Q: What does r2SCAN+rVV10 give for K4SSe [C2/m]?
A: The elastic Debye temperature is 197.3 K.